DFT results

Al1 In1 S2 Se1 in Cmc2_1 | MS1 | directionally averaged hole effective mass (harmonic mean): 0.938 mₑ
Nb1 Ru6 Ta2 Ti3 in I4mm | PBEsol | density of states within about 0.4 eV of the Fermi energy: 1.104 states/eV per atom
Ag2 Ni1 Pd3 V6 in C2/m | BLYP (remark: doubtful: it includes the strain energy of another functional's geometry) | mixing enthalpy with respect to P4/mmm V2PdAg and P4/mmm V2PdNi: 0.595 meV per atom
Hf2 S1 in P-3m1, Hf-site Zr, substitution level 1/18 | r²SCAN+SOC (remark: doubtful: it includes the strain energy of another functional's geometry) | ΔE_sub: -0.16 eV